crystal  system  method  remark  result
dimerized silicon (100)-(2×1) whose dimers each carry one hydrogen atom and one OH group, the latter always on the same side of the row  reaction O-H* + SiCl4 → O-SiCl3* + HCl (first ligand exchange), cell area 1.18 nm²  r²SCAN+rVV10  this method missed its lab check on barriers  ΔE‡ relative to the adsorbed reactants 0.57 eV; energy of the activated complex with the isolated reactants taken as zero 0.20 eV; reverse energy barrier from the product state before desorption 0.97 eV; overall Ea (max. rise from any state to a later state, incl. desorption) 0.57 eV
hydroxylated α-cristobalite SiO2(101) with 4.9 single silanols per nm²  reaction O-H* + GaEt3 → O-GaEt2* + C2H6 (first ligand exchange), 1.63 nm² supercell  r²SCAN+rVV10  this method missed its lab check on barriers  activation energy with respect to the adsorbed reactant 0.73 eV; ΔE‡ measured from the infinitely separated reactants -0.27 eV; energy barrier of the reverse surface reaction, from adsorbed products 1.60 eV; effective energy barrier including the desorption step (largest climb from any state to any later state) 0.73 eV